PbBi8Se in Imm2
functional: r2SCAN+rVV10
visible light transmittance of a film 10 nm thick: 13 %
Q_LSP (−ε′/ε″) at 633 nm: 0.75
optical reflectance for 633 nm light: 79 %
ΔR between polarizations at 633 nm: 13 points
mean interband contribution to Im ε between 800 and 2500 nm: 80.9
spectrally averaged (700–1350 nm) volume-normalised absorption of a small nanosphere in water: 1.7 μm² per μm³

NbAs in I41md, #109
functional: r²SCAN
visible light transmittance of a film 10 nm thick: 23 %
Q_LSP (−ε′/ε″) at 633 nm: 0.00
optical reflectance for 633 nm light: 51 %
ΔR between polarizations at 633 nm: 2 points
mean interband contribution to Im ε between 800 and 2500 nm: 26.9
spectrally averaged (700–1350 nm) volume-normalised absorption of a small nanosphere in water: 3.9 μm² per μm³

HgSnS in P21/m, #11
functional: r²SCAN
visible light transmittance of a film 10 nm thick: 26 %
Q_LSP (−ε′/ε″) at 633 nm: 0.00
optical reflectance for 633 nm light: 48 %
ΔR between polarizations at 633 nm: 15 points
CIELAB a* − b*: -3.0

WC-type ZrS in P-6m2
functional: r²SCAN
visible light transmittance of a film 10 nm thick: 25 %
Q_LSP (−ε′/ε″) at 633 nm: 0.00
optical reflectance for 633 nm light: 50 %
ΔR between polarizations at 633 nm: 9 points
mean interband contribution to Im ε between 800 and 2500 nm: 15.1
spectrally averaged (700–1350 nm) volume-normalised absorption of a small nanosphere in water: 2.9 μm² per μm³

ZrTeSe in P3m1
functional: r2SCAN+D4
visible light transmittance of a film 10 nm thick: 52 %
spectral width of the hyperbolic region: 0.00 eV
chroma C*: 26
lightness in CIE L*a*b* colour space: 69
a* (redness/greenness): 7
color coordinate b*: 25

TiSe5 in Cmcm
functional: r2SCAN+D4
visible light transmittance of a film 10 nm thick: 38 %
spectral width of the hyperbolic region: 0.00 eV
chroma C*: 9
lightness in CIE L*a*b* colour space: 73
a* (redness/greenness): 3
color coordinate b*: 8

Ba2TaO4 in Pnma, #62
functional: r²SCAN
visible light transmittance of a film 10 nm thick: 85 %
Q_LSP (−ε′/ε″) at 633 nm: 0.00
optical reflectance for 633 nm light: 13 %
ΔR between polarizations at 633 nm: 1 points
mean interband contribution to Im ε between 800 and 2500 nm: 1.7
spectrally averaged (700–1350 nm) volume-normalised absorption of a small nanosphere in water: 4.3 μm² per μm³